First-principles data

V_Sn⁰ in triclinic SnGeSi₄ (P-1) (36-atom simulation cell, with respect to the elemental phases) was studied in PBEsol, where its E_f equals 3.34 eV. Within optB86b-vdW, tetragonal Zn₂C (P4₂/mnm) (remark: doubtful: it includes the strain energy of another functional's geometry) is found to have an enthalpy of formation of 0.61 eV per atom. the trigonal Bi₂VMn(11-20) surface (P-3m1) (t_film = 4.2 Å) was studied in PBE (remark: doubtful), where its DOS within ~0.2 eV of EF equals 0.428 states/eV per atom and its spin polarization around the Fermi energy equals 59.72 %. A freestanding sheet of monoclinic ordered MoS₁.₅Se₀.₅ (P2₁/m) (layer number N = 1) was studied in LDA (remark: doubtful), where its EA equals 4.10 eV. Within PBE+D3(BJ), cubic SrBaNaO₆Cl (F-43m) is found to have a bulk elastic modulus of 101 GPa. the trigonal Cd₆S₃TeSe₂(10-10) surface (P31m) (t_film = 6.5 Å) was studied in PBE, where its EA equals 4.02 eV. Within PBEsol, cubic ordered KBr₀.₇₅Cl₀.₂₅ (Im-3m) is found to have a volume per atom of 29.2 Å3/atom. W_Mo in tetragonal MoVC (I-4m2) (doped with 25% tungsten) was studied in PBEsol, where its a-axis length equals 4.157 angstrom, its unit-cell edge length c equals 8.060 angstrom, its doped-site bond distance d_avg, averaged over the 3 nearest neighbours equals 2.055 angstrom and its change in cell volume per atom equals 0.065 %. Within MACE-MPA-0 (machine-learned potential), monoclinic WVO₅ (Pm) is found to have a volume per atom of 13.4 Å3/atom. Ni_Pt (next to 8 Co, 2 Pd and 2 Pt) in orthorhombic PdPt₃Co₄ (Cmmm) (doped with 8.33% nickel) was studied in PBEsol, where its a-axis length equals 5.284 angstrom, its unit cell dimension b equals 14.61 angstrom, its unit-cell edge length c equals 2.636 angstrom, its doped-site bond distance d_avg, averaged over the 12 nearest neighbours equals 2.566 angstrom and its change in cell volume per atom equals -1.070 %. Within WC, the L12 In₃Sc(1 1 1) surface (t_film = 10.3 Å) (remark: doubtful: it includes the strain energy of another functional's geometry) is found to have an E_surf of 0.75 J m-2. monoclinic ordered InP₀.₅As₀.₂₅Sb₀.₂₅ (Cm) was studied in PET-OMAD-S (machine-learned potential) (remark: without LO-TO splitting), where its ω_max(Γ) equals 313 1/cm. Within PBE, the B3 aluminium antimonide(1 1 0) surface (t_film = 8.7 Å) (remark: doubtful: it includes the strain energy of another functional's geometry) is found to have an E_surf of 0.54 J m-2. monoclinic PtTiSe₂Te₂ (Pm) was studied in rev-vdW-DF2, where its volume per atom equals 23.9 Å3/atom. Within LDA, a (001)-cut slab of common salt (NaCl) (~14 Å thick, outermost Na replaced by Li) is found to have an EA of 2.14 eV. Within r²SCAN+D3(BJ), V_Ge⁰ (site 1 of 2) in a sheet of GeAsSe (24-atom supercell) is found to have a calculated width of the largest electronic gap close to EF of 0.874 eV and a calculated electronic gap between occupied and empty levels of 0.874 eV. Within PBE, V_As⁰ (site 1 of 3) in monoclinic ordered AlP₀.₂As₀.₆Sb₀.₂ (Cm) (30-atom supercell) is found to have an average outward displacement of the defect's nearest neighbors of -0.434 angstrom and a largest host-atom relaxation distance of 1.151 angstrom. Within HSEsol, a (100)-cut slab of In₂NP (thickness ≈ 8 Å, indices referred to the ordered cell) is found to have a VBM depth below vacuum of 5.88 eV. Within PBE+D3(BJ), a sheet of InTe (R3m) (3 layers) is found to have a mh* (harmonic average over directions) of 0.881 mₑ. Within r2SCAN, the (0001) surface of Co3Ru (P63/mmc) (8.0 Å film) is found to have a magnetization M of 1.54 μ_B/atom. Within PBE, C_N (next to 4 Ta and 2 W) in orthorhombic WTaN₂ (Pmc2₁) (doped with 25% carbon) is found to have an a-axis length of 2.870 angstrom, a unit cell dimension b of 5.872 angstrom, a unit-cell edge length c of 5.086 angstrom, a doped-site bond distance d_avg, averaged over the 6 nearest neighbours of 2.221 angstrom and a change in cell volume per atom of 0.636 %. Within PBE, I_Te (3-fold site) in trigonal Ni₅Te₈ (P-3m1) (doped with 12.5% iodine) is found to have an a-axis length of 7.855 angstrom, a unit-cell edge length c of 5.458 angstrom and a change in cell volume per atom of 2.432 %. Within PET-MAD-S 1.6 (machine-learned potential), V_Si⁰ in a sheet of silicon ditelluride (SiTe₂) (36-atom supercell, Te-rich conditions) is found to have an E_f of 2.06 eV. A freestanding sheet of GaAl₅Se₆ was studied in MS2 (remark: doubtful), where its EA equals 3.65 eV.